formula  case  functional  remark  Fermi level, counted upwards from the conduction band minimum, at which the ion takes two electrons and parts into a neutral O vacancy and a distant ion (charge +1) [eV]
Cl_O in low-density a-InGaZnO4 (5.53 g/cm³)  on O site, pre-defect bond distances 1.87 Å to Ga and 2.11/2.24/2.42 Å to In  HSE06 (relaxed in HSE06)  a learned potential made the glass; not checked against measurements; one site in one model; includes a lasting rearrangement of the glass  0.21